First-principles data

Task: estimate the r²SCAN+U result for NiV2Cl6 [R-3].
Answer: shear modulus 11 GPa and Young's modulus 27 GPa

Q: What does r2SCAN give for orthorhombic Sn2NbLa [Cmcm]?
A: The density is 7.27 g/cm³, the energy above competing phases is 79 meV/atom, the cohesive energy is 4.75 eV/atom and the states at Fermi level is 0.69 per eV per atom.

Task: estimate the r2SCAN result for the (122) orthorhombic Pd5CoGe3 surface [Amm2].
Answer: surface energy 1.33 J/m2

Q: What does r²SCAN+U give for CuAuVO5 [C2/m]?
A: The density is 5.73 g/cm³.

Task: estimate the r2SCAN result for the (0001) hexagonal Mn2AsTe surface [P-6m2].
Answer: work function 4.99 eV

Q: What does r2SCAN give for Mo2Co3Si [P63/mmc]?
A: The density is 9.22 g/cm³, the energy above competing phases is 34 meV/atom, the cohesive energy is 5.20 eV/atom and the states at Fermi level is 1.00 per eV per atom.

Q: What does r2SCAN give for monoclinic HfLaO [P21/m]?
A: The formation energy is -2.01 eV/atom.

Q: What does r²SCAN+rVV10 give for cuprite (copper(I) oxide)?
A: The computed band gap is 0.81 eV.
In experiments on it, the band gap is 2.12 eV (300 K).

Q: What does r²SCAN+rVV10 give for GeTa2Te6 [P-1]?
A: The density is 7.62 g/cm³, the energy above competing phases is 38 meV/atom, the cohesive energy is 4.27 eV/atom and the states at Fermi level is 0.07 per eV per atom.

Q: What does r²SCAN+rVV10 give for monoclinic AuMnBa2Te2F3 [C2/m]?
A: The formation energy is -2.41 eV/atom.

Q: What does r2SCAN give for cubic Ta3TiC4 [Pm-3m]?
A: The formation energy is -0.81 eV/atom.

Q: What does HSE06 give for triclinic Ni4PbO8 [P-1]?
A: The formation energy is -0.91 eV/atom.

Task: estimate the r²SCAN+rVV10 result for rhombohedral RuAg3S8 [R-3].
Answer: density 5.23 g/cm³, energy above competing phases 22 meV/atom, cohesive energy 3.62 eV/atom and states at Fermi level 0.30 per eV per atom

Q: What does r2SCAN give for tetragonal Cd5TiK [P4/nmm]?
A: The volume is 24.7 Å³/atom.

Q: What does r2SCAN give for cubic W26Ge [Im-3m]?
A: The density is 18.82 g/cm³, the cohesive energy is 7.78 eV/atom and the states at Fermi level is 0.348 per eV per atom.

Task: estimate the HSE06 fit to orders, Monte Carlo result for orthorhombic Fe2O5 [Imm2] (transition: Néel).
Answer: Néel temperature by the fit to orders in HSE06 248 K

Task: estimate the r2SCAN result for rhombohedral AuFeSi2 [R-3m].
Answer: volume 14.7 Å³/atom

Task: estimate the r2SCAN result for cubic BiRhScLi [F-43m].
Answer: density 8.64 g/cm³, energy above competing phases 75 meV/atom and cohesive energy 4.04 eV/atom

Task: estimate the r2SCAN result for trigonal Cd2CaCl6 [P-31m].
Answer: computed band gap 4.44 eV

Task: estimate the r²SCAN+rVV10 result for triclinic WLaO5 [P-1].
Answer: volume 12.6 Å³/atom

Q: What does r2SCAN give for tetragonal PtPd2Cr2 [I4/mmm]?
A: The computed band gap is 0.00 eV.

Task: estimate the r2SCAN result for monoclinic SnMg4B2 [C2/m].
Answer: net magnetic moment 0.00 μB/atom

Task: estimate the r2SCAN result for AuSn5Ge [Pm].
Answer: net magnetic moment 0.00 μB/atom

Task: estimate the r2SCAN result for the (001) tetragonal SnInNaO4 surface [P4122] (another cut) (remark: may be polar).
Answer: surface energy 1.22 J/m2